## gas-phase reaction WI6 → WI5 + I
ωB97M-V//PBE0-D3(BJ) results
remark: unsure, as CCSD(T) disagrees
reaction enthalpy for bond cleavage at 298 K: 0.1 kJ/mol
Gibbs free energy change of the reaction at 298 K and 1 bar: -47 kJ/mol
Gibbs free energy change of the reaction at 500 K and 1 bar: -80 kJ/mol
Gibbs free energy change of the reaction at 700 K and 1 bar: -114 kJ/mol